Computed values

According to r²SCAN, Ca2ZnRuO6 (C2/m) has a magnon stiffness constant D of 284 meV Å² and an exchange stiffness constant A_ex of 2.0 pJ/m.
According to r²SCAN, GaCoTa (P-62m) has a magnon stiffness constant D of 323 meV Å² and an exchange stiffness constant A_ex of 3.1 pJ/m.